Compound & Space group & Method & Remark & Result \\
\hline
Mn$_2$CoNi & I-4m2, No. 119 & DFT-r2SCAN & doubtful: it relaxed to a cell whose proportions differ from the given one's by over 8% & volume per atom 12.4 Å³ per atom \\
ZrNiAl & P63/mmc & DFT-PBEsol & - & enthalpy of formation -0.57 eV atom⁻¹ \\